Computed values

When RbTcN2 (space group Fd-3m) is calculated with DFT-r2SCAN, the mean atomic volume is 19.4 Å3/atom.
We ran DFT-r2SCAN on LuNiZnSi2 (space group I-4m2) and found that its crystallographic density D_x is 7.80 g cm⁻³, its E_hull (compound itself excluded from the hull) is 34 meV atom⁻¹, its E_coh per atom is 4.57 eV atom⁻¹ and its density of states at the Fermi level is 0.20 per eV per atom.